Simulation summary

r²SCAN run on amorphous InGaZnO4 of low density (4.75 g/cm³), O atom (bonded to 1 In, 1 Ga and 2 Zn; 3.76 Å from the defect) at interstitial H (charge -1; as H on metal; nearest metals Ga at 1.6 Å, Ga at 3.3 Å, Zn at 3.5 Å, Zn at 3.5 Å and Ga at 3.6 Å) (remark: such values missed their lab check; a learned potential made the glass; usually not the lowest form at this charge; includes a lasting rearrangement of the glass) finished: ¹⁷O quadrupolar coupling constant C_Q = 2.22 MHz, asymmetry parameter η of the electric field gradient tensor = 0.61